an O vacancy with 2 N in place of 2 O beside it near the interface of Al2O3 on Al0.25Ga0.75N(0001) (interface 1 between Al0.25Ga0.75N (Ga face, (0001)) and amorphous Al2O3, 0.8 Å into the Al2O3) was studied in HSE06 (remark: one site in one model; this method missed its lab check), where its isotropic N-14 hyperfine coupling of the atom with the most spin (charge state +1) equals 32.9 MHz.

an N dangling bond (backed by three Ga) with added OH near the interface of Si3N4 on the polar faces of GaN (d = 1.0 Å into GaN, interface 2: N-polar GaN(000-1)/Si3N4) was studied in HSE06 (remark: one site in one model; its depth differs with its charge; this method missed its lab check), where its isotropic N-14 hyperfine coupling of the atom with the most spin (charge state +1) equals 31.0 MHz.

N on O's site near the interface of amorphous HfO2 on amorphous InGa3Zn2O8 (2.3 Å into the amorphous InGa3Zn2O8 from interface 1, at a site bonded to 2 Ga + 1 In) was studied in HSE06 (remark: one site in one model; this method missed its lab check), where its isotropic N-14 hyperfine coupling of the atom with the most spin (charge state 0) equals 34.2 MHz.

a near-interface V_Ga at HfO2/GaN(0001) (6.1-Å depth in GaN relative to interface 1, (0001) (Ga-polar) GaN face adjoining HfO2, bonded to 4 N atoms) was studied in HSE06 (remark: one site in one model; the defect moves or rebonds away from this site; this method missed its lab check), where its isotropic N-14 hyperfine coupling of the atom with the most spin (charge state +2) equals 55.2 MHz.

the oxygen-vacancy–nitrogen complex near the interface of amorphous-HfO2-capped monolayer WS2 (1.1 Å into the a-HfO2 from interface 1) was studied in HSE06+D3(BJ) (remark: one site in one model; this method missed its lab check), where its isotropic N-14 hyperfine coupling of the atom with the most spin (charge state 0) equals 23.7 MHz.

V_O with NH added, near the amorphous La2O3/amorphous SiO2 interface (0.5 Å into the a-La2O3 from interface 1) was studied in HSE06 (remark: one site in one model; the passivant doesn't stay bonded at the defect; its depth differs with its charge; this method missed its lab check), where its isotropic N-14 hyperfine coupling of the atom with the most spin (charge state +3) equals 25.4 MHz.

defect complex of an oxygen vacancy and an added nitrogen atom near the a-ZrO2/a-SiO2 heterointerface (0.3 Å into the a-ZrO2 from interface 1) was studied in HSE06 (remark: one site in one model; the defect moves or rebonds away from this site; this method missed its lab check), where its isotropic N-14 hyperfine coupling of the atom with the most spin (charge state +2) equals 33.6 MHz.

nitrogen substituting for oxygen near the interface of amorphous Al2O3 on amorphous InGaZnO4 (layer: amorphous Al2O3, distance from interface 2: 5.2 Å, bonded atoms: 3 Al) was studied in HSE06 (remark: one site in one model; this method missed its lab check), where its isotropic N-14 hyperfine coupling of the atom with the most spin (charge state 0) equals 17.3 MHz.